- Rb2NaFeBr6 [Immm], spins up-up-down: DFT-HSE06 calculated Eg 2.43 eV
- Sc2MnC2 [C2/m]: PET-OMat-S (machine-learned potential) lowest ω_opt(Γ) (< 0 if imaginary) 171.4 cm⁻¹